DFT results

Task: estimate the DFT (PBEsol) result for a sheet of NbSe2 (niobium selenide) (uniaxial strain of +1% in the sheet plane, transverse to the shortest primitive vector).
Answer: work function 5.6 eV